## InGa4P4As (space group R3m), neutral P-on-Ga antisite (site 4 of 4), 30 atoms/cell
HSE06 hybrid DFT results
average outward displacement of the defect's nearest neighbors: 0.044 Å
maximum host-atom displacement: 0.085 Å

## YMnCo4 (space group F-43m), neutral Mn-on-Y antisite, 24 atoms/cell
r2SCAN meta-GGA results
average outward displacement of the defect's nearest neighbors: -0.090 Å
maximum host-atom displacement: 0.122 Å

## Hf4GeC2Bi (space group P-6m2), neutral C-site vacancy, 32 atoms/cell
r2SCAN meta-GGA results
average outward displacement of the defect's nearest neighbors: 0.042 Å
maximum host-atom displacement: 0.059 Å

## Hf2RhAu3 (space group P4mm), neutral Rh-on-Au antisite (next to 5 Au and 5 Hf), 24 atoms/cell
r2SCAN meta-GGA results
average outward displacement of the defect's nearest neighbors: -0.043 Å
maximum host-atom displacement: 0.081 Å

## InGa4N5 (space group Cm), neutral N-site vacancy (site 4 of 5), 30 atoms/cell
r2SCAN meta-GGA results
average outward displacement of the defect's nearest neighbors: -0.065 Å
maximum host-atom displacement: 0.204 Å

## Ca2Ir2Al3 (space group C2/m), neutral Ir-on-Al antisite (next to 3 Al and 3 Ir), 28 atoms/cell
r2SCAN meta-GGA results
average outward displacement of the defect's nearest neighbors: 0.027 Å
maximum host-atom displacement: 0.138 Å

## Ga6N2P3As (space group P3m1), neutral N vacancy (site 1 of 2), 36-atom cell
r2SCAN meta-GGA results
average outward displacement of the defect's nearest neighbors: 0.071 Å
maximum host-atom displacement: 0.491 Å

## Li4Sr3Ge2N6 (space group C2/m), neutral Ge-site vacancy, 45 atoms/cell
r2SCAN meta-GGA results
average outward displacement of the defect's nearest neighbors: 0.198 Å
maximum host-atom displacement: 0.267 Å

## La8As3P3N (space group R-3m), neutral P vacancy, 30-atom cell
r2SCAN meta-GGA results
average outward displacement of the defect's nearest neighbors: 0.042 Å
maximum host-atom displacement: 0.138 Å

## Pb3SnS4 (space group Pmm2), neutral Pb-on-S antisite (site 2 of 3), 32 atoms/cell
DFT (PBEsol) results
average outward displacement of the defect's nearest neighbors: 0.116 Å
maximum host-atom displacement: 0.195 Å

## Hf3TiS7Se (space group Cm), neutral S-site vacancy (site 6 of 7), 36 atoms/cell
r2SCAN+D3(BJ) results
average outward displacement of the defect's nearest neighbors: 0.350 Å
maximum host-atom displacement: 0.381 Å

## Ca6RhPt (space group P-31c), neutral Pt-on-Rh antisite, 32 atoms/cell
r2SCAN meta-GGA results
average outward displacement of the defect's nearest neighbors: 0.043 Å
maximum host-atom displacement: 0.044 Å

## Ca4MgAg3 (space group P4/mmm), neutral Ca-site vacancy, 32 atoms/cell
r2SCAN meta-GGA results
average outward displacement of the defect's nearest neighbors: -0.188 Å
maximum host-atom displacement: 1.757 Å

## Hf4FeIr3 (space group I4/mmm), neutral Ir-site vacancy (8-fold site), 32 atoms/cell
r2SCAN meta-GGA results
average outward displacement of the defect's nearest neighbors: -0.062 Å
maximum host-atom displacement: 0.090 Å

## HfNb2TiO8 (space group Pmm2), neutral Ti-on-Nb antisite (site 1 of 2), 24 atoms/cell
r2SCAN meta-GGA results
average outward displacement of the defect's nearest neighbors: -0.044 Å
maximum host-atom displacement: 0.189 Å

## Zr2Ta2AlC3 (space group P3m1), neutral Al-on-Ta antisite (site 4 of 4), 48 atoms/cell
r2SCAN meta-GGA results
average outward displacement of the defect's nearest neighbors: -0.027 Å
maximum host-atom displacement: 0.060 Å

## ScAlN2 (space group P2/m), neutral N-site vacancy (site 2 of 4), 48 atoms/cell
r2SCAN meta-GGA results
average outward displacement of the defect's nearest neighbors: 0.070 Å
maximum host-atom displacement: 0.113 Å

## HfZr2TaN4 (space group P-6m2), neutral Zr-on-Hf antisite, 32 atoms/cell
r2SCAN meta-GGA results
average outward displacement of the defect's nearest neighbors: 0.020 Å
maximum host-atom displacement: 0.021 Å

## YScPd (space group P31m), neutral Sc-on-Y antisite, 27 atoms/cell
r2SCAN meta-GGA results
average outward displacement of the defect's nearest neighbors: -0.040 Å
maximum host-atom displacement: 0.096 Å

## Ta6Ru7 (space group R-3m), neutral Ta-site vacancy (16-fold site), 52 atoms/cell
r2SCAN meta-GGA results
average outward displacement of the defect's nearest neighbors: -0.034 Å
maximum host-atom displacement: 0.197 Å

## Be2Zn4SSe5 (space group P3m1), neutral S-site vacancy, 48 atoms/cell
HSE06 hybrid DFT results
average outward displacement of the defect's nearest neighbors: -0.136 Å
maximum host-atom displacement: 0.898 Å

## Sc2VRh5B2 (space group P4/mbm), neutral Rh-site vacancy (4-fold site), 40 atoms/cell
r2SCAN meta-GGA results
average outward displacement of the defect's nearest neighbors: -0.086 Å
maximum host-atom displacement: 0.097 Å

## V7Pd (space group I4/mmm), neutral V vacancy (next to 2 Pd and 12 V), 32-atom cell
r2SCAN meta-GGA results
average outward displacement of the defect's nearest neighbors: -0.021 Å
maximum host-atom displacement: 0.111 Å

## HfZrW2C4 (space group C2/m), neutral C-site vacancy (next to 1 Hf, 3 W and 2 Zr), 32 atoms/cell
r2SCAN meta-GGA results
average outward displacement of the defect's nearest neighbors: 0.103 Å
maximum host-atom displacement: 0.144 Å

## Ir3Co (space group Pmmm), neutral Ir-site vacancy (next to 4 Co and 8 Ir), 32 atoms/cell
r2SCAN meta-GGA results
average outward displacement of the defect's nearest neighbors: -0.034 Å
maximum host-atom displacement: 0.060 Å

## TaNb4VN6 (space group R3), neutral Ta vacancy, 48-atom cell
r2SCAN meta-GGA results
average outward displacement of the defect's nearest neighbors: 0.082 Å
maximum host-atom displacement: 0.090 Å

## Nb5Pt4Cu (space group P4/mmm), neutral Cu vacancy, 40-atom cell
r2SCAN meta-GGA results
average outward displacement of the defect's nearest neighbors: -0.021 Å
maximum host-atom displacement: 0.051 Å

## Ba2SrAu (space group P4/mmm), neutral Au-site vacancy, 32 atoms/cell
r2SCAN meta-GGA results
average outward displacement of the defect's nearest neighbors: 0.071 Å
maximum host-atom displacement: 0.072 Å

## Zr4Co7Ge3Si3 (space group R3m), neutral Si-on-Co antisite (6-fold site), 34 atoms/cell
r2SCAN meta-GGA results
average outward displacement of the defect's nearest neighbors: 0.076 Å
maximum host-atom displacement: 0.123 Å

## Sr2PtNi3Ge4 (space group P-4m2), neutral Ge-site vacancy (site 1 of 3), 30 atoms/cell
r2SCAN meta-GGA results
average outward displacement of the defect's nearest neighbors: 0.095 Å
maximum host-atom displacement: 0.151 Å

## Ga4Al3AsSb6 (space group P1), neutral Ga-site vacancy (site 4 of 4), 42 atoms/cell
r2SCAN meta-GGA results
average outward displacement of the defect's nearest neighbors: -0.263 Å
maximum host-atom displacement: 0.290 Å

## Ta3MoAs3P (space group Cm), neutral Ta-site vacancy (site 3 of 3), 24 atoms/cell
r2SCAN meta-GGA results
average outward displacement of the defect's nearest neighbors: -0.062 Å
maximum host-atom displacement: 0.117 Å